DFT results

* SnGe2SiO8 (Pm, monoclinic): TASK calculated energy gap 3.41 eV